First-principles data

1. rhombohedral Tl$_{2}$AgNp$_{3}$O$_{12}$ in R$\bar{3}$m: r²SCAN valence-band separation E$_{v1}$ − E$_{v2}$ 0.39 eV